crystal & case & functional & remark & result \\
\hline
m-HfO2 & Sr_Hf defect, total spin moment of 1 μB in the -1 charge state and 0 μB in the -2 charge state & r2SCAN & one charge is never the lowest (negative U); such barriers missed their lab check, and real ones can be far lower & classical capture barrier from the configuration-coordinate curves (electron capture at charge -1) 0.99 eV \\
gas-phase dissociation TiCl3(NMe2)⁺ → TiCl2(NMe2)⁺ + Cl & - & ωB97M-V//ωB97X-D3(BJ) & not checked against measurements & dissociation energy at 0 K 2.97 eV \\